Simulation summary

According to r2SCAN meta-GGA, Mo_Al at the (110) APB in AlIr (Pm-3m, #221) (R = 1/2[1-11], after in-plane sliding away from the ideal structure) has a m_Mo away from the fault (bulk-like site) of 1.49 μ_B.